Simulation summary

According to r2SCAN, a pair made of a germanium atom occupying a lanthanum lattice site and a silicon atom occupying a lanthanum lattice site in hexagonal La<sub>2</sub>O<sub>3</sub> (space group P-3m1) (net charge 0 e) (remark: such values missed their lab check) has an initial-state O 1s core-level binding energy shift relative to the pristine crystal for an atom 4.4 Å from the defect center of -0.40 eV, an initial-state O 1s core-level binding energy shift relative to the pristine crystal for an atom 4.5 Å from the defect center of -0.35 eV, an initial-state O 1s core-level binding energy shift relative to the pristine crystal for an atom 4.7 Å from the defect center of -0.02 eV and an initial-state O 1s core-level binding energy shift relative to the pristine crystal for an atom 5.6 Å from the defect center of -0.36 eV.